compound, space group, theory, result
tetragonal YAg2Si2, I4/mmm, DFT-r2SCAN, worst-axis resistivity scaling figure of merit ρ0 × λ 22.1 ×10⁻¹⁶ Ω m²
rhombohedral Zr3NbAl8, R3m, DFT-r2SCAN, worst-axis resistivity scaling figure of merit ρ0 × λ 22.0 ×10⁻¹⁶ Ω m²
tetragonal In5Al, I4/mcm, DFT-r2SCAN, worst-axis resistivity scaling figure of merit ρ0 × λ 12.0 ×10⁻¹⁶ Ω m²
tetragonal Sm2Pd2In, P4/mbm, DFT-r2SCAN, worst-axis resistivity scaling figure of merit ρ0 × λ 20.2 ×10⁻¹⁶ Ω m²
hexagonal LaCuSi, P63/mmc, DFT-r2SCAN, worst-axis resistivity scaling figure of merit ρ0 × λ 86.9 ×10⁻¹⁶ Ω m²
BaPd2Si2, Cmcm, DFT-r2SCAN, worst-axis resistivity scaling figure of merit ρ0 × λ 29.7 ×10⁻¹⁶ Ω m²
monoclinic V5W5Si6, Cm, DFT-r2SCAN, worst-axis resistivity scaling figure of merit ρ0 × λ 23.3 ×10⁻¹⁶ Ω m²
BaPd2GeSe4, I-42m, r2SCAN+rVV10, worst-axis resistivity scaling figure of merit ρ0 × λ 68.8 ×10⁻¹⁶ Ω m²
MgPt6Sb, P4/mmm, DFT-r2SCAN, worst-axis resistivity scaling figure of merit ρ0 × λ 17.9 ×10⁻¹⁶ Ω m²
hexagonal Ca2ZnGe3, P63/mmc, DFT-r2SCAN, worst-axis resistivity scaling figure of merit ρ0 × λ 175 ×10⁻¹⁶ Ω m²
hexagonal Y8RuAl3, P63mc, DFT-r2SCAN, worst-axis resistivity scaling figure of merit ρ0 × λ 45.2 ×10⁻¹⁶ Ω m²
tetragonal Sr2IrAu3Ga4, P-4m2, DFT-r2SCAN, worst-axis resistivity scaling figure of merit ρ0 × λ 127 ×10⁻¹⁶ Ω m²
tetragonal NdGa2Al2, I4/mmm, DFT-r2SCAN, worst-axis resistivity scaling figure of merit ρ0 × λ 15.7 ×10⁻¹⁶ Ω m²
NiRh2Zn8, Immm, DFT-r2SCAN, worst-axis resistivity scaling figure of merit ρ0 × λ 24.0 ×10⁻¹⁶ Ω m²
double perovskite Sr2FeIrO6, C2/m, r2SCAN+U, worst-axis resistivity scaling figure of merit ρ0 × λ 29.8 ×10⁻¹⁶ Ω m²; degree of spin polarization of the current -100 %
trigonal BaCePt2As2, P-3m1, DFT-r2SCAN, worst-axis resistivity scaling figure of merit ρ0 × λ 296 ×10⁻¹⁶ Ω m²; degree of spin polarization of the current -32 %